Computed values

orthorhombic ZnSO4 (Cmcm, no. 63) / DFT (r2SCAN) / incompressibility 79 GPa
orthorhombic ordered Hg0.5Zn0.5Se (Pna21, no. 33) / r2SCAN+rVV10 / incompressibility 60 GPa
rhombohedral Sn4Ni3 (R-3m, no. 166) / DFT (r2SCAN) / incompressibility 112 GPa
L12 TiCo3 (Pm-3m) / DFT (r2SCAN) / incompressibility 201 GPa
beta-Ti2Se / DFT (r2SCAN) / incompressibility 136 GPa
monoclinic CuCeSe2 (P21/c, no. 14) / DFT (r2SCAN) / incompressibility 64 GPa
orthorhombic La2BaTe4 (Cmcm, no. 63) / r2SCAN+rVV10 / incompressibility 39 GPa
Zr6As2N (C2/m) / DFT (r2SCAN) / incompressibility 141 GPa